First-principles data

r2SCAN meta-GGA predicts that Cu7Al [Fm-3m, #225] has a phonon-limited resistivity at 300 K along the best direction in r2SCAN, with any correction for spin-orbit coupling of 3.53 μΩ cm.

r2SCAN meta-GGA predicts that ZrNbRh6 [Fm-3m] (spin-orbit: if heavy) has a phonon-limited resistivity at 300 K along the best direction in r2SCAN, with any correction for spin-orbit coupling of 9.50 μΩ cm, a ratio of the highest to the lowest resistivity by direction in r2SCAN, with any correction for spin-orbit coupling of 1.00, a phonon-limited resistivity at 77 K by Ziman's formula of 1.26 μΩ cm, a rise of the phonon-limited resistivity with temperature at 300 K in r2SCAN, with any correction for spin-orbit coupling of 0.368 % per K, a Drude lifetime of the electrons at 300 K in r2SCAN, with any correction for spin-orbit coupling of 15.0 fs and a plasma energy in r2SCAN, with any correction for spin-orbit coupling of 5.86 eV.

r2SCAN meta-GGA predicts that TiV2C2 [R-3m, #166] (spin-orbit: if heavy) has a phonon-limited resistivity at 300 K along the best direction in r2SCAN, with any correction for spin-orbit coupling of 16.70 μΩ cm, a ratio of the highest to the lowest resistivity by direction in r2SCAN, with any correction for spin-orbit coupling of 1.19, a phonon-limited resistivity at 77 K by Ziman's formula in r2SCAN, with any correction for spin-orbit coupling of 1.05 μΩ cm, a rise of the phonon-limited resistivity with temperature at 300 K of 0.483 % per K, a Drude lifetime of the electrons at 300 K in r2SCAN, with any correction for spin-orbit coupling of 25.9 fs and a plasma energy in r2SCAN, with any correction for spin-orbit coupling of 3.27 eV.

r2SCAN meta-GGA predicts that LaZnGa [C2/m, #12] has a phonon-limited resistivity at 300 K along the best direction in r2SCAN, with any correction for spin-orbit coupling of 54.34 μΩ cm.

r2SCAN meta-GGA gives rock-salt zirconium(III) nitride [Fm-3m, #225] a phonon-limited resistivity at 300 K along the best direction in r2SCAN, with any correction for spin-orbit coupling of 14.45 μΩ cm.

r2SCAN meta-GGA gives Ti3GeN2 [P63/mmc] a phonon-limited resistivity at 300 K along the best direction in r2SCAN, with any correction for spin-orbit coupling of 40.31 μΩ cm.

r2SCAN meta-GGA predicts that LiSc3Cu8 [R3m, #160] has a phonon-limited resistivity at 300 K along the best direction in r2SCAN, with any correction for spin-orbit coupling of 26.72 μΩ cm.

r2SCAN meta-GGA predicts that orthorhombic perovskite SrNbO3 has a phonon-limited resistivity at 300 K along the best direction in r2SCAN, with any correction for spin-orbit coupling of 10.78 μΩ cm.

r2SCAN meta-GGA gives Sc2TiN2 [Immm, #71] a phonon-limited resistivity at 300 K along the best direction in r2SCAN, with any correction for spin-orbit coupling of 21.92 μΩ cm.

r2SCAN meta-GGA predicts that Li2Cu3Si [R-3m, #166] has a phonon-limited resistivity at 300 K along the best direction in r2SCAN, with any correction for spin-orbit coupling of 8.47 μΩ cm.

r2SCAN meta-GGA gives V3GaC2 [P63/mmc] a phonon-limited resistivity at 300 K along the best direction in r2SCAN, with any correction for spin-orbit coupling of 21.01 μΩ cm.

r2SCAN meta-GGA gives C54 TiGe2 [Fddd] a phonon-limited resistivity at 300 K along the best direction in r2SCAN, with any correction for spin-orbit coupling of 12.95 μΩ cm.

r2SCAN meta-GGA gives YNiIn [P-62m, #189] a phonon-limited resistivity at 300 K along the best direction in r2SCAN, with any correction for spin-orbit coupling of 27.74 μΩ cm.

r2SCAN meta-GGA predicts that Y6P5 [C2/m] has a phonon-limited resistivity at 300 K along the best direction in r2SCAN, with any correction for spin-orbit coupling of 21.12 μΩ cm.

r2SCAN meta-GGA gives Ti2Mo2C3 [R-3m, #166] (spin-orbit: if heavy) a phonon-limited resistivity at 300 K along the best direction in r2SCAN, with any correction for spin-orbit coupling of 25.89 μΩ cm, a ratio of the highest to the lowest resistivity by direction in r2SCAN, with any correction for spin-orbit coupling of 1.62, a phonon-limited resistivity at 77 K by Ziman's formula in r2SCAN, with any correction for spin-orbit coupling of 2.77 μΩ cm, a rise of the phonon-limited resistivity with temperature at 300 K in r2SCAN, with any correction for spin-orbit coupling of 0.442 % per K, a Drude lifetime of the electrons at 300 K in r2SCAN, with any correction for spin-orbit coupling of 7.1 fs and a plasma energy in r2SCAN, with any correction for spin-orbit coupling of 4.81 eV.

r2SCAN meta-GGA gives SrRh2Ge2 [I4/mmm] a phonon-limited resistivity at 300 K along the best direction in r2SCAN, with any correction for spin-orbit coupling of 10.52 μΩ cm.

r2SCAN meta-GGA gives Sc4Ru3Ga [R-3m, #166] a phonon-limited resistivity at 300 K along the best direction in r2SCAN, with any correction for spin-orbit coupling of 19.05 μΩ cm.

r2SCAN meta-GGA predicts that Sc3GaN [Pm-3m, #221] has a phonon-limited resistivity at 300 K along the best direction in r2SCAN, with any correction for spin-orbit coupling of 22.03 μΩ cm.

r2SCAN meta-GGA gives Y2NiZnSi2 [Pmm2, #25] a phonon-limited resistivity at 300 K along the best direction in r2SCAN, with any correction for spin-orbit coupling of 23.41 μΩ cm.

r2SCAN meta-GGA gives Zr8ON4 [P-4m2] (spin-orbit: if heavy) a phonon-limited resistivity at 300 K along the best direction in r2SCAN, with any correction for spin-orbit coupling of 60.15 μΩ cm, a ratio of the highest to the lowest resistivity by direction in r2SCAN, with any correction for spin-orbit coupling of 1.70, a phonon-limited resistivity at 77 K by Ziman's formula in r2SCAN, with any correction for spin-orbit coupling of 10.44 μΩ cm, a rise of the phonon-limited resistivity with temperature at 300 K in r2SCAN, with any correction for spin-orbit coupling of 0.403 % per K, a Drude lifetime of the electrons at 300 K in r2SCAN, with any correction for spin-orbit coupling of 5.7 fs and a plasma energy in r2SCAN, with any correction for spin-orbit coupling of 3.21 eV.

r2SCAN meta-GGA predicts that BaNiIn2 [Cmcm] has a phonon-limited resistivity at 300 K along the best direction in r2SCAN, with any correction for spin-orbit coupling of 25.42 μΩ cm.

r2SCAN meta-GGA gives Zr2Ti2C3 [C2/m, #12] a phonon-limited resistivity at 300 K along the best direction in r2SCAN, with any correction for spin-orbit coupling of 15.57 μΩ cm.

r2SCAN meta-GGA predicts that Ti2Nb5 [C2/m, #12] (spin-orbit: if heavy) has a phonon-limited resistivity at 300 K along the best direction in r2SCAN, with any correction for spin-orbit coupling of 55.43 μΩ cm, a ratio of the highest to the lowest resistivity by direction in r2SCAN, with any correction for spin-orbit coupling of 1.27, a phonon-limited resistivity at 77 K by Ziman's formula of 10.87 μΩ cm, a rise of the phonon-limited resistivity with temperature at 300 K in r2SCAN, with any correction for spin-orbit coupling of 0.356 % per K, a Drude lifetime of the electrons at 300 K in r2SCAN, with any correction for spin-orbit coupling of 2.7 fs and a plasma energy in r2SCAN, with any correction for spin-orbit coupling of 5.30 eV.

r2SCAN meta-GGA predicts that Zr4BN [Cmmm, #65] (spin-orbit: if heavy) has a phonon-limited resistivity at 300 K along the best direction in r2SCAN, with any correction for spin-orbit coupling of 29.27 μΩ cm, a ratio of the highest to the lowest resistivity by direction in r2SCAN, with any correction for spin-orbit coupling of 1.99, a phonon-limited resistivity at 77 K by Ziman's formula of 5.60 μΩ cm, a rise of the phonon-limited resistivity with temperature at 300 K in r2SCAN, with any correction for spin-orbit coupling of 0.391 % per K, a Drude lifetime of the electrons at 300 K in r2SCAN, with any correction for spin-orbit coupling of 9.1 fs and a plasma energy in r2SCAN, with any correction for spin-orbit coupling of 3.61 eV.